DFT results

r2SCAN with spin-orbit coupling predicts that tetragonal ThOs4B4 in P42/n (temperature: 300, doping: 20) has a conductivity mass with 10²⁰ electrons per cm³ at 300 K of 0.77 mₑ, a peak power factor with electrons at 300 K for 10 fs of 13.5 μW/(cm K²), a peak power factor with electrons at 300 K for 10 fs along the best axis of 27.9 μW/(cm K²) and a conductivity mass with 10²⁰ holes per cm³ at 300 K of 0.39 mₑ. DFT-PBEsol predicts that orthorhombic Rh2Sn in Pnma has a shear modulus of 62 GPa and a Young's modulus of 169 GPa. r2SCAN, against HSE06's band edges gives interstitial Al in Sr5Ga6O14 in P21/c a defect's deepest level, from the nearer band edge of 1.84 eV. RPA on RPBE's orbitals, for r2SCAN's lowest face predicts that orthorhombic BaMg2O3 in Immm has a surface energy by the RPA of 0.97 J/m². r2SCAN+U gives tetragonal gadolinium vanadate in I41/amd a capacity on filling it with Li of 96 mAh/g. the study of a defect in DD-RSH-CAM (with r2SCAN's lattice and size correction) predicts that interstitial Cl in BaIn2O4 in P21/c has a defect's donor level by DD-RSH-CAM, below the conduction-band bottom of 2.47 eV, a defect's acceptor level by DD-RSH-CAM, above the valence-band top of 2.46 eV and a defect's deepest level by DD-RSH-CAM, from the nearer band edge of 1.45 eV. DFT-r2SCAN gives the (001) stannite-type copper zinc germanium sulfide surface an ionization potential of 4.92 eV. r2SCAN+U predicts that trigonal NaNiIO6 in P312 has a bulk modulus of 70 GPa.